Calculated properties

[r²SCAN] Ga7AlP8 (F-43m) (remark: signs depend on the cell's orientation): piezoelectric matrix element e14 (stress-charge form) = 0.12 C/m2
[r²SCAN] Sr6Ta2O11 (P1) (remark: signs depend on the cell's orientation): piezoelectric matrix element e21 (stress-charge form) = 0.04 C/m2, piezoelectric matrix element e22 (stress-charge form) = -0.17 C/m2, piezoelectric matrix element e23 (stress-charge form) = 0.08 C/m2, piezoelectric matrix element e24 (stress-charge form) = -0.01 C/m2, piezoelectric matrix element e25 (stress-charge form) = -0.09 C/m2, piezoelectric matrix element e26 (stress-charge form) = -0.03 C/m2